Formula	System	Theory	Remark	Bond length As-H [Å]	Shortest bond length As-Mo (to the surface) [Å]	Longest bond length As-Mo (to the surface) [Å]	Height above the adsorbate-free surface's top heavy atom [Å]
Mo(110) surface with a 1/2 ML (2×1) oxygen overlayer in threefold sites	As atom (in AsH; bonded to H, and to 3 Mo of the surface) of reacted AsH3 (split into AsH (on Mo) and 2 × H (on Mo)), adsorbate coverage of 0.89 per nm²	r²SCAN+rVV10	other products may be lower	1.56	2.52	2.79	1.0